Calculated properties

hybrid DFT (HSE06) predicts that the (001) surface of CV2 in Pbcn (10.0 Å film) has an electron work function of 3.3 eV.
HISS predicts that the (110) surface of Pt3Rh2 in I4/mmm (7.7 Å film) has an electron work function of 5.6 eV.
DFT (PBEsol) predicts that the (10-10) surface of SnCuCa in P-62m (19.1 Å film) has an electron work function of 3.1 eV.
hybrid DFT (HSE06) gives the (100) surface of Sb5Se5S2 in C2/m (13.1 Å film) (remark: doubtful) an electron work function of 4.3 eV.
DFT (PBEsol) predicts that the (001) surface of In3AgAu6 in P21/m (10.1 Å film) has an electron work function of 4.3 eV.
hybrid DFT (HSE06) predicts that the (110) surface of La2IrPd in Fm-3m (7.6 Å film) has an electron work function of 2.9 eV.
DFT (r2SCAN) predicts that the (10-10) surface of W2Nb in P-3m1 (7.8 Å film) has an electron work function of 4.3 eV.
BLYP predicts that the (100) surface of CoRh2Fe in I-4m2 (5.5 Å film) has an electron work function of 4.2 eV.